Q: What does DFT (r2SCAN) give for Si-doped AlSb (F-43m, 2.7×10²⁰ cm⁻³, 1.56% of Sb sites substituted) (periodic doping, neutral charge state, lattice vectors held at pristine r2SCAN+rVV10 values, SOC off) (remark: the same calculation in HSE06 missed its lab check)?
A: The optical effective mass (undoped host with as many holes in rigid bands) is 0.400 m_e and the unscreened plasma energy (undoped host with as many holes in rigid bands) is 0.960 eV.

Q: What does TASK on r2SCAN geometries give for InAlP2 (P-4m2) with Si on 6.25% of the Al sites (6.8×10²⁰ cm⁻³) (ordered alloy, periodic array of neutral dopants, at the undoped r2SCAN lattice, no spin-orbit coupling) (remark: the same calculation in HSE06 missed its lab check)?
A: The optical effective mass (undoped host with as many electrons in rigid bands) is 0.470 m_e and the unscreened plasma energy (undoped host with as many electrons in rigid bands) is 1.41 eV.

Q: What does r2SCAN on r2SCAN+rVV10 geometries give for 2H-MoS2 (P63/mmc) with Ta on 3.12% of the Mo sites (5.8×10²⁰ cm⁻³) (bulk layered crystal, periodic array of neutral dopants, at the undoped r2SCAN+rVV10 lattice, no spin-orbit coupling) (remark: the same calculation in HSE06 missed its lab check)?
A: The optical effective mass (undoped host with as many holes in rigid bands) is 0.845 m_e and the unscreened plasma energy (undoped host with as many holes in rigid bands) is 0.970 eV.

Q: What does TASK on r2SCAN geometries give for BP (F-43m) at 3.12% C occupancy of the P site (1.3×10²¹ C atoms per cm³) (neutral dopants in a periodic supercell, undoped r2SCAN lattice parameters, without SOC) (remark: the same calculation in HSE06 missed its lab check)?
A: The optical effective mass (undoped host with as many holes in rigid bands) is 0.374 m_e and the unscreened plasma energy (undoped host with as many holes in rigid bands) is 2.22 eV.

Task: estimate the r2SCAN on r2SCAN+rVV10 geometries result for Ti-substituted 2H-MoSe₂ (P63/mmc, 4.17% of Mo replaced, N_Ti = 6.7×10²⁰ cm⁻³) (layered bulk crystal, periodic neutral dopants, pristine r2SCAN+rVV10 cell, no SOC) (remark: the same calculation in HSE06 missed its lab check).
Answer: optical effective mass (undoped host with as many holes in rigid bands) 1.00 m_e and unscreened plasma energy (undoped host with as many holes in rigid bands) 1.36 eV

Task: estimate the LAK on r2SCAN geometries result for cubic SrTiO3 (Pm-3m) with Nb on 6.25% of the Ti sites (1.0×10²¹ cm⁻³) (periodic array of neutral dopants, at the undoped r2SCAN lattice, no spin-orbit coupling) (remark: the same calculation in HSE06 missed its lab check; forms that distort the whole host were lower).
Answer: optical effective mass (undoped host with as many electrons in rigid bands) 0.769 m_e and unscreened plasma energy (undoped host with as many electrons in rigid bands) 1.37 eV

Task: estimate the DFT (r2SCAN) result for AlSb (F-43m) with Cd on 1.56% of the Al sites (2.7×10²⁰ cm⁻³) (periodic array of neutral dopants, at the undoped r2SCAN+rVV10 lattice, no spin-orbit coupling) (remark: the same calculation in HSE06 missed its lab check).
Answer: optical effective mass (undoped host with as many holes in rigid bands) 0.400 m_e and unscreened plasma energy (undoped host with as many holes in rigid bands) 0.960 eV

Q: What does DFT (r2SCAN) give for AlAs (F-43m) with Si on 1.56% of the Al sites (3.4×10²⁰ cm⁻³) (periodic array of neutral dopants, at the undoped r2SCAN lattice, no spin-orbit coupling) (remark: the same calculation in HSE06 missed its lab check)?
A: The optical effective mass (undoped host with as many electrons in rigid bands) is 0.376 m_e and the unscreened plasma energy (undoped host with as many electrons in rigid bands) is 1.12 eV.